Calculated properties

Q: What does PBEsol on rescaled r²SCAN geometries give for a P_i center in Mo3Si (Pm-3n, cubic) (minimum-energy position, for PH3 decomposing to dissolved P and free H2) (remark: not checked against measurements)?
A: The solution energy E_sol excluding zero-point energy is 5.15 eV and the E_sol incl. r2SCAN ZPE is 4.99 eV.

Q: What does RPBE on r²SCAN geometries give for a Li_i center in TiB2 (P6/mmm, hexagonal) (remark: not checked against measurements; may not be converged with the cell's size)?
A: The E_sol(Li) vs. bulk Li is 6.27 eV.

Task: estimate the RPBE on r²SCAN geometries result for La on Ti's site in TiSi2 (Cmcm) (remark: not checked against measurements).
Answer: defect formation energy of dissolved La, chemical potentials fixed by bulk La and bulk Ti 2.96 eV

Task: estimate the r2SCAN result for interstitial Os in ZrN (Fm-3m) (remark: not checked against measurements; it pushes an atom of N off its site).
Answer: E_sol(Os) vs. bulk Os 9.84 eV